Computed values

Calculations on PtSSe (P3m1) (under uniaxial strain of -2% in the [1-100] direction) with PBE+D3(BJ) yield a N(E) within ~0.4 eV of EF of 0.210 states/eV per atom, an energy relative to the unstrained structure of 3.372 meV/atom and a uniaxial normal stress (compression negative) of -2.908 GPa.
With GW (G0W0@PBE), we obtain for YGa2BN4 (P3m1) a calculated band-gap energy of 2.51 eV.
Calculations on MgHgSeTe (Pmm2) with DFT-PBEsol yield an atomic volume of 30.6 Å³/atom.
With DFT (LDA), we obtain for Ge4SSe3 (Pm) a me* of 0.23 m_0.
Calculations on In4SeS3 (P1) with PBE+D3(BJ) yield a calculated band-gap energy of 0.77 eV.
With DFT (LDA), we obtain for Pt4GeV (P-6m2) (+2.4% isotropic strain within the (0001) plane) a N(E) within ~0.2 eV of EF of 0.928 states/eV per atom, a spin polarization around the Fermi energy of 27.11 % and a largest on-site spin moment of 0.980 μ_B.
With DFT-PBEsol, we obtain for TiTaC2 (R-3m) (+3% (0001) biaxial strain, out-of-plane dimension fixed) a mean distance to the closest neighbouring atom of 2.228 angstrom, a shortest center-to-vertex distance in the Ti coordination polyhedron of 2.225 angstrom and a longest Ti–X distance (X = first-shell neighbor) of 2.225 angstrom.
Calculations on a sheet of FeNiBr4 with vdW-DF-cx yield a vacuum work function of 5.34 eV.
With DFT (LDA), we obtain for Ga7P2As5 (R3m) an atomic volume of 21.5 Å³/atom.
With rev-vdW-DF2, we obtain for ReMoSe4 (P-6m2) a calculated band-gap energy of 0.00 eV.
Calculations on Nb6BiSb (Pm-3) with DFT-PBEsol yield a ΔHf of -0.20 eV atom⁻¹.
With DFT (LDA), we obtain for InGaS2 (R3m) (remark: doubtful: it includes the strain energy of another functional's geometry) a ΔHf of -0.64 eV atom⁻¹.